First-principles data

With r²SCAN, we obtain for interstitial Cr diffusion in zinc-blende silicon carbide (path: the lowest for long-range travel, charge +1) (remark: not checked against measurements) an activation energy for migration under hydrostatic strain, volume change -1.5% of 3.086 eV, an activation energy for migration under hydrostatic strain, volume change +1.5% of 2.918 eV, a migration energy at -2% biaxial strain in the (001) plane for the most favorable orientation of 3.139 eV, a migration energy at +2% biaxial strain in the (001) plane for the most favorable orientation of 2.836 eV, a minimum hopping barrier among orientations at ε = -1% under uniaxial stress σ ∥ [110] of 2.979 eV and a minimum hopping barrier among orientations at ε = +1% under uniaxial stress σ ∥ [110] of 2.907 eV.